r²SCAN+rVV10 gives SiMe3(NMe2) adsorbed on Pt(111), with a quarter layer of O in fcc hollows (2×2) (coverage 0.94 per nm², intact) a closest bonding distance of adsorbate H to surface Pt of 1.79 angstrom, a largest change in C–H bond distance upon adsorption of 0.123 angstrom, a largest change in C–N bond distance upon adsorption of -0.067 angstrom and a largest change in Si–N bond distance upon adsorption of 0.042 angstrom.